At the r²SCAN ΔSCF on r²SCAN+rVV10 geometries level, a surface Si atom (bonded to 4 Ni, and to O of the adsorbate; 0.1 Å above the adsorbate-free surface's top heavy atom) beside intact adsorbed W(CO)6 on pristine (010) facet of Pnma NiSi (smallest lattice constant b) (coverage 0.89 per nm²) (remark: its lab check passed, but had no case like this; the thin slab distorts; the surface is metastable, as it has a lower form; a bond of the surface opens) shows a Si 2p3/2 binding energy (referenced to the Fermi level, calibrated to one measured line) of 99.73 eV, a XPS chemical shift of Si 2p3/2 from the substrate component of 0.16 eV, an initial-state component of the Si 2p3/2 binding energy shift with respect to the substrate line of 0.17 eV and a Si 2p3/2 final-state shift vs. the substrate line of -0.01 eV. At the PBEsol ΔSCF on r²SCAN+rVV10 geometries level, a surface Si atom (bonded to 3 O, and to C of the adsorbate; 1.0 Å below the adsorbate-free surface's top heavy atom) beside reacted CF2 (turned into CHF2O (with OH from the slab, on Si)) on (0001)-oriented crystalline SiO2 (α-quartz) with 9.7 geminal surface hydroxyls per nm² (coverage 0.70 per nm²) (remark: its lab check passed, but had no case like this; other products may be lower) shows a BE(Si 2p3/2) relative to E_vac of the surface prior to adsorption (single-line experimental calibration) of 108.06 eV and a XPS chemical shift of Si 2p3/2 from the substrate component of -0.37 eV. At the HSE06 ΔSCF on r²SCAN+rVV10 geometries level, a Si atom (in C3H9Si; bonded to 3 C, and to Si of the surface) of the adsorbed product of the step Si-H* + SiMe3(NMe2) → Si-SiMe3* + HNMe2 on Si(111):H with a single H on every topmost Si atom (coverage 0.87 per nm²) (remark: its lab check passed, but had no case like this; the product may have lower forms) shows a BE(Si 2p3/2) relative to E_vac of the surface prior to adsorption (single-line experimental calibration) of 104.58 eV and a XPS chemical shift of Si 2p3/2 from the substrate component of 0.51 eV. According to r²SCAN ΔSCF on r²SCAN+rVV10 geometries, a surface Si atom (bonded to 2 Si and 4 Ti, and to Zr of the adsorbate; 0.1 Å below the adsorbate-free surface's top heavy atom; one of 2 alike) beside intact adsorbed ZrCl4 on clean C54-TiSi2(001) (coverage 0.64 per nm²) (remark: its lab check passed, but had no case like this; the thin slab distorts; the surface is metastable, as it has a lower form; partly dissociated, with a bond stretched by over 18%) has a Si 2p3/2 binding energy (referenced to the Fermi level, calibrated to one measured line) of 98.89 eV, a XPS chemical shift of Si 2p3/2 from the substrate component of -0.08 eV, an initial-state component of the Si 2p3/2 binding energy shift with respect to the substrate line of -0.08 eV and a Si 2p3/2 final-state shift vs. the substrate line of 0.00 eV. According to PBEsol ΔSCF on r²SCAN+rVV10 geometries, a Si atom (in H8NSi3; bonded to 3 H and N; Si-N 1.75 Å) of reacted trisilylamine (split into H8NSi3 (on Ge) and H (on Ge)) on bare Ge(100) p(2×2) surface with tilted dimers (coverage 0.78 per nm²) (remark: its lab check passed, but had no case like this; other products may be lower) has a BE(Si 2p3/2) relative to E_vac of the surface prior to adsorption (single-line experimental calibration) of 105.96 eV. At the HSE06 ΔSCF on r²SCAN+rVV10 geometries level, a surface Si atom (bonded to Si and 2 Ge; 0.9 Å below the surface's top heavy atom; one of 2 alike) of clean p(2×2)-reconstructed Si0.5Ge0.5(100) surface with asymmetric dimers (remark: one random arrangement of the alloy; less sure, as electrons probably drifted into a level that the hole pulls down) shows a Si 2p3/2 BE (vs. E_vac, one-point calibration to experiment) of 104.47 eV and a XPS chemical shift of Si 2p3/2 from the substrate component of 0.24 eV. According to RPBE ΔSCF on r²SCAN+rVV10 geometries, a surface Si atom (bonded to 3 Co and 3 Si, and to O of the adsorbate; 0.1 Å below the adsorbate-free surface's top heavy atom) beside intact adsorbed SiMe3(OH) on bare CoSi2(111) slab whose topmost trilayer is Si–Co–Si (coverage 0.91 per nm²) (remark: its lab check passed, but had no case like this) has a Si 2p3/2 binding energy (referenced to the Fermi level, calibrated to one measured line) of 99.76 eV and a XPS chemical shift of Si 2p3/2 from the substrate component of 0.27 eV. At the PBEsol ΔSCF on r²SCAN+rVV10 geometries level, a Si atom (bonded to 2 H and I, and to N of the surface) of intact adsorbed SiH2I2 on a-Si3N4 with 4.3 NH2/nm² and 4.3 NH/nm² (coverage 0.86 per nm²) (remark: its lab check passed, but had no case like this; one small patch, and a learned potential made the glass; the surface is metastable, as it has a lower form; partly dissociated, with a bond stretched by over 18%) shows a BE(Si 2p3/2) relative to E_vac of the surface prior to adsorption (single-line experimental calibration) of 105.07 eV and a XPS chemical shift of Si 2p3/2 from the substrate component of -0.03 eV. At the RPBE ΔSCF on r²SCAN+rVV10 geometries level, a Si atom (in SiH; bonded to H, and to 3 Mo of the surface) of reacted SiH2Cl2 (split into SiH2 (on Mo) and 2 × Cl (on Mo)) on Mo(110) (clean surface) (coverage 0.89 per nm²) (remark: its lab check passed, but had no case like this; other products may be lower) shows a Si 2p3/2 binding energy (referenced to the Fermi level, calibrated to one measured line) of 99.08 eV. At the PBEsol ΔSCF on r²SCAN+rVV10 geometries level, a Si atom (bonded to N and 3 C) of intact adsorbed SiMe3(NMe2) on W(110) (clean surface) (coverage 0.88 per nm²) (remark: its lab check passed, but had no case like this) shows a Si 2p3/2 binding energy (referenced to the Fermi level, calibrated to one measured line) of 101.22 eV.